Computed values

amorphous LaAlO3, one He atom, at one cell's lowest site, centred 2.56 Å from the nearest atom of the undisturbed glass, closest contacts He to O 2.62 Å and He to O 2.62 Å, at rest; r2SCAN+rVV10 (remark: a learned potential made the glass); highest harmonic eigenfrequency of the guest with the glass immobilised 370 cm⁻¹; guest harm. vib. freq. (2nd highest, glass fixed) 320 cm⁻¹; 3rd highest guest harmonic frequency in the frozen-host approximation 150 cm⁻¹